## Al2TeSe4 (I4/m), (100) surface, ending in 2 Se over Al2Te, from the bulk band edges
hybrid DFT (HSE06) results
E_vac − E_CBM: 4.3 eV

## SrRhGa (P4/nmm), (001) surface, ending in Sr over Ga
DFT (r2SCAN) results
workfunction: 2.3 eV